Simulation summary

We ran HSE06 hybrid DFT on Fe2HfF8 (I-42m) and found that its E_f is -3.19 eV atom⁻¹. We ran r2SCAN+D3(BJ) on HgGaTeI (P3m1) and found that its E_f is -0.44 eV atom⁻¹. When TiVMoCo (P4mm) is calculated with optB86b-vdW (remark: doubtful: it includes the strain energy of another functional's geometry), the E_f is -0.18 eV atom⁻¹. When Cu5GaAl2 (I4/mmm) is calculated with N12 (remark: doubtful: it includes the strain energy of another functional's geometry), the E_f is -0.17 eV atom⁻¹. When Sr8TeSe3H8 (C2/m) is calculated with PET-OMat-S (machine-learned potential), the E_f is -1.09 eV atom⁻¹. When ScAgZn2 (F-43m) is calculated with r2SCAN meta-GGA, the E_f is -0.27 eV atom⁻¹. When Cs2PdH4 (I4/mmm) is calculated with r2SCAN meta-GGA, the E_f is -0.35 eV atom⁻¹. We ran MACE-MPA-0 (machine-learned potential) on Ba3La3AsP2Se3 (Cm) and found that its E_f is -1.73 eV atom⁻¹. When a freestanding sheet of ordered Sn0.8Ge0.2S0.2Se1.8 (Cm) (1-layer slab) is calculated with PET-MAD-S 1.6+D3(BJ) (machine-learned potential), the E_f is -0.31 eV atom⁻¹. We ran HSE06 hybrid DFT on BaBi2B2O7 (R32) and found that its E_f is -2.07 eV atom⁻¹. When a freestanding sheet of HfZr2S3Se3 (Cm) (1-layer slab) is calculated with PET-OMat-S+D3(BJ) (machine-learned potential), the E_f is -1.41 eV atom⁻¹. We ran rev-vdW-DF2 on AgSbGa2S5 (P3m1) and found that its E_f is -0.47 eV atom⁻¹. We ran BLYP on ordered LiBiSe0.75S0.25 (Cm) (remark: doubtful: it includes the strain energy of another functional's geometry) and found that its E_f is -0.74 eV atom⁻¹. When Cr2GaN (R3m) is calculated with GGA-PBEsol, the E_f is -0.39 eV atom⁻¹. When TiSn2S6 (P-31m) is calculated with rev-vdW-DF2, the E_f is -0.75 eV atom⁻¹. We ran HSE06 hybrid DFT on In2Ga4PAs5 (P3m1) and found that its E_f is -0.40 eV atom⁻¹. When TiMo2RuN4 (P-3m1) is calculated with PET-MAD-S 1.6 (machine-learned potential), the E_f is -0.61 eV atom⁻¹. When Hf4NbN4 (I4/m) is calculated with GGA-PBEsol, the E_f is -1.65 eV atom⁻¹. We ran LAK on Cs2CaI2Cl2 (I4/mmm) (remark: doubtful: it includes the strain energy of another functional's geometry) and found that its E_f is -2.17 eV atom⁻¹. We ran HSE06 hybrid DFT on Ca3RhCu (Pmmn) (remark: doubtful: it includes the strain energy of another functional's geometry) and found that its E_f is -0.24 eV atom⁻¹. We ran HSE06 hybrid DFT on Ti4Co5Ir3 (Pm) (remark: doubtful: it relaxed to a cell whose proportions differ from the given one's by over 8%) and found that its E_f is -0.28 eV atom⁻¹. We ran HSE06 hybrid DFT on InPS3Se (P1) and found that its E_f is -0.43 eV atom⁻¹. When HgZnSTe (Cm) is calculated with r2SCAN meta-GGA, the E_f is -0.40 eV atom⁻¹. When LiSc2BiO6 (R3) is calculated with optB86b-vdW (remark: doubtful: it includes the strain energy of another functional's geometry), the E_f is -2.54 eV atom⁻¹. When ordered Cs0.5K0.5AlTe2 (C2) is calculated with r2SCAN meta-GGA, the E_f is -0.97 eV atom⁻¹. When ordered Ga0.4Al0.6Sb (Cm) is calculated with HSE06 hybrid DFT, the E_f is -0.27 eV atom⁻¹. When Ta4Nb3W3 (Amm2) is calculated with PET-MAD-S 1.6 (machine-learned potential), the E_f is -0.04 eV atom⁻¹. When Y4CTe2 (C2/m) is calculated with GGA-PBEsol, the E_f is -0.98 eV atom⁻¹. We ran r2SCAN+D3(BJ) on Ca2In2S5 (P-3m1) and found that its E_f is -1.58 eV atom⁻¹. We ran rVV10 on Y4Ir2Pd (R-3m) (remark: doubtful: it includes the strain energy of another functional's geometry) and found that its E_f is -0.85 eV atom⁻¹. We ran r2SCAN meta-GGA on Cd3HgSe2S2 (Amm2) and found that its E_f is -0.63 eV atom⁻¹. When a freestanding sheet of SnSSe (C2/c) (1-layer slab) is calculated with rVV10, the E_f is -0.30 eV atom⁻¹.